Calculated properties

rVV10 gives trigonal S5 Se1 Sn3 (space group P3m1) (biaxial ε<sub>∥</sub> = +0.75%, (0001) plane) a lowest optical phonon at the zone centre (negative if imaginary) of 23.85 cm⁻¹.

SevenNet-0 (machine-learned potential) predicts that grossite CaAl<sub>4</sub>O<sub>7</sub> has a formation energy of -3.1 eV per atom. Experiment gives CaAl4O7 (C2/c) a formation enthalpy of -3.458 eV/atom (298 K).